Ca2MnO4 in #55 by r²SCAN+U shifted to the HSE06 gap -> refractive index at 589 nm (along a) 2.19, refractive index at 589 nm (along b) 2.18, refractive index at 589 nm (along c) 2.42
wurtzite LaN in P63mc by r²SCAN shifted to the HSE06 gap -> refractive index at 589 nm (across c) 2.68, refractive index at 589 nm (along c) 2.59
Cu2ZrSe3 in P21/m by r²SCAN+rVV10 shifted to the HSE06 gap -> refractive index at 589 nm (along b) 2.81, refractive index at 589 nm (at 35° from c) 3.09, refractive index at 589 nm (at 46° from a) 3.75
Cs2LaGdS4 in #164 by r²SCAN+rVV10 shifted to the HSE06 gap -> refractive index at 589 nm (across c) 2.30, refractive index at 589 nm (along c) 2.22
C14H12F3NO4 in #2 by r²SCAN+rVV10 shifted to the HSE06 gap -> refractive index at 589 nm (at 36° from a) 1.48, refractive index at 589 nm (at 22° from c) 1.80, refractive index at 589 nm (at 53° from b) 2.17
NaScB14 in #74 by r²SCAN shifted to the HSE06 gap -> refractive index at 589 nm (along a) 3.34, refractive index at 589 nm (along b) 3.88, refractive index at 589 nm (along c) 3.16
CsTlV2O6 in #15 by r²SCAN shifted to the HSE06 gap -> refractive index at 589 nm (at 9° from c) 1.91, refractive index at 589 nm (along b) 2.06, refractive index at 589 nm (nearly perpendicular to the bc plane) 2.08
BiGaTe in Pm by r²SCAN+rVV10 shifted to the HSE06 gap -> refractive index at 589 nm (along a) 3.85, refractive index at 589 nm (along b) 4.19, refractive index at 589 nm (perpendicular to the ab plane) 4.20